Calculated properties

formula; case; theory; remark; infrared intensity (per cell, field normal to the surface) [km/mol]
α-cristobalite SiO2(101) with 4.9 single silanols per nm²; "band of the C-C stretch of CH bonded to two C and Ru (mixed with the bend of CH bonded to two C and Ru; the higher in wavenumber of 2 such; 2 modes per cell) at the reacting site after the step O-H* + RuCpEt(CO)2 → O-Ru(C5H5)(CO)2* + C2H6, 1.6 nm² cell"; rev-vdW-DF2; "not checked against measurements; the product may have lower forms"; 0.4